Simulation summary

Q: What does revTPSS give for trigonal VZrS2Se2 in #164 (3 GPa)?
A: The total magnetic moment per atom is 0.17 μ_B/atom.

Q: What does SCAN+rVV10 give for FeRh2Ga in P4/mmm?
A: The total magnetic moment per atom is 1.10 μ_B/atom.

Q: What does rVV10 give for triclinic C28H26Ge2 in #2 (remark: doubtful)?
A: The directional harmonic mean hole mass ⟨1/mh*⟩⁻¹ is 2.777 m_0.

Task: estimate the HSE06+D3 result for orthorhombic CAuClSe in #63 (-1.5% biaxial strain parallel to (010)).
Answer: a-axis lattice constant 4.089 Å, length of lattice vector b 17.24 Å, unit cell dimension c 6.532 Å, mass per unit volume 4.665 g/cm3, mean nearest-neighbour distance 1.856 Å and shortest center-to-vertex distance in the Au coordination polyhedron 1.884 Å